First-principles data

Formula	Symmetry	Case	Theory	Mean transverse strain [%]
HfZrWC	P$\bar{6}$m2	-1% strain applied along the [0001] axis	r²SCAN	0.238
Ni3PSn2Cl	R3m	-1% uniaxial strain along [11-20]	PBE	0.300
RuCo$_3$Si$_8$	R$\bar{3}$m	+2.4% strain applied along the [1$\bar{1}$00] axis	PBE	-0.871
Hf$_2$Ni$_2$Sn	P4/mbm	-1% strain applied along the [001] axis	PBE	0.355
BaSrHf2O6	P4/mmm	+1.2% uniaxial strain along [001]	PBEsol	-0.214
Sn	P4/nmm	-1% uniaxial strain along [001]	PBEsol	6.143
Mg$_5$Co$_9$P$_7$	P$\bar{6}$	+1% strain applied along the [0001] axis	PBEsol	-0.283
VSiC$_2$	P6$_3$mc	-2.25% strain applied along the [1$\bar{1}$00] axis	r²SCAN	0.526
Na6S5O	P3	+2% uniaxial strain along [1-100]	PBEsol	-0.539
SnBi$_2$Te$_4$	I$\bar{4}$m2	-0.5% strain applied along the [001] axis	PBE	0.018
PbCdSSe	P6$_3$mc	-0.75% strain applied along the [0001] axis	PBE	0.158
vanadium(II) oxide	R$\bar{3}$m	-1% strain applied along the [0001] axis	PBE	0.191
chalcopyrite BeSnAs$_2$	I$\bar{4}$2d	+0.5% strain applied along the [110] axis	PBEsol	-0.109
NbMoN$_2$	P$\bar{3}$m1	-3% strain applied along the [0001] axis	PBEsol	0.813
α-quartz germanium(IV) oxide	P3$_2$21	-0.75% strain applied along the [1$\bar{1}$00] axis	PBEsol	0.164
TiFeCoPt	P4mm	+2% uniaxial strain along [110]	PBE	-0.453
lithium calcium orthosilicate	P3$_1$21	-1.2% strain applied along the [0001] axis	PBEsol	0.356
Sn3Ge5	P3m1	-1% uniaxial strain along [1-100]	PBE	0.227
CrHf4NbN6	P-3m1	+1.2% uniaxial strain along [0001]	PBEsol	-0.383
Sr$_2$ZrRuO$_6$	I4/m	-2% strain applied along the [001] axis	PBE	0.551
CdZn$_4$S$_5$	R3m	+2.25% strain applied along the [0001] axis	PBEsol	-0.600
Ag2Sn3	P-3m1	-2% uniaxial strain along [11-20]	PBE	0.886
Pt$_3$Cd$_3$Ga$_2$	Pmm2	+1.6% strain applied along the [001] axis	PBE	-0.509
MgZn$_4$S$_5$	R3m	-2.4% strain applied along the [11$\bar{2}$0] axis	r²SCAN	0.691
1T-SnSe2	P-3m1	+1.5% uniaxial strain along [11-20]	PBE+D3(BJ)	-0.519
TiGaAl	I4$_1$md	+1% strain applied along the [001] axis	PBEsol	-0.210
YSc2InN4	R-3m	-2.4% uniaxial strain along [0001]	PBEsol	0.532
ZrTiS3Se	P3m1	-1% uniaxial strain along [11-20]	r2SCAN+D3(BJ)	0.193
Fe$_2$PtNi$_5$	P4/mmm	-0.5% strain applied along the [001] axis	PBEsol	0.185
Cu$_2$NiO$_3$	P4$_2$/mmc	+2.4% strain applied along the [110] axis	PBE	-1.022
WCo3PtNi3	P-4m2	-2% uniaxial strain along [110]	r²SCAN	0.505
Ti2V2Mn2FeCo	P4mm	+1% uniaxial strain along [001]	PBEsol	-0.247